DFT results

At the r²SCAN on HSE06 geometries level, an Os_Ti center in antiferrodistortive strontium titanium trioxide (Q = +2, S = 1, ~C1) (remark: some of the distortion may be the host's own) shows a total spin-up minus spin-down population of the O atoms of 0.75 electrons, a total spin-up minus spin-down population of the Os atoms of 1.16 electrons, a total spin-up minus spin-down population of the Sr atoms of 0.02 electrons and a total spin-up minus spin-down population of the Ti atoms of 0.07 electrons.
At the r²SCAN on HSE06 geometries level, a Tc_Zr center in m-zirconium(IV) oxide (Q = -3, S = 1, ~C1) (remark: this charge is never the stable one; the ground state is unsure) shows a total spin-up minus spin-down population of the O atoms of 0.31 electrons, a total spin-up minus spin-down population of the Tc atoms of 1.81 electrons and a total spin-up minus spin-down population of the Zr atoms of -0.12 electrons.
According to r²SCAN on HSE06 geometries, substitutional vanadium on the Ti site in anatase titanium(IV) oxide (I41/amd) (q = 0, S = 1/2, approximate Cs symmetry) has a total spin-up minus spin-down population of the O atoms of -0.01 electrons, a total spin-up minus spin-down population of the Ti atoms of 0.07 electrons and a total spin-up minus spin-down population of the V atoms of 0.95 electrons.